MgCd4SSe4 (#44), (100) surface, film 6.4 angstroms in thickness by PBEsol => ionization potential 5.6 eV
2H-tungsten telluride, nanosheet, 3-layer by HSE06@PBE => ionization potential 4.8 eV